Task: estimate the ωB97M-V//r2SCAN+rVV10 result for tetrakis(dimethylamido)hafnium adsorbed on a full inhibitor layer of (dimethylamino)trimethylsilane (bound by SiMe3(NMe2) → SiC3H9* + C2H6N*; 0.8 per nm²) on clean a-HfO2 surface (lateral cell area: 1.19 nm²) (remark: not checked against measurements; one patch of a glass that a learned potential made).
Answer: ΔE_ads for the molecularly adsorbed state (negative = stable) -2.38 eV

Task: estimate the optB88-vdW//r2SCAN+rVV10 result for dimethylbis(methylcyclopentadienyl)hafnium adsorbed on a full inhibitor layer of (dimethylamino)trimethylsilane (bound by SiMe3(NMe2) → SiC5H14N* + ½ H2; 2.0 per nm²), less one molecule per cell, on clean W(110) surface (lateral cell area: 1.48 nm²) (remark: not checked against measurements).
Answer: ΔE_ads for the molecularly adsorbed state (negative = stable) -1.36 eV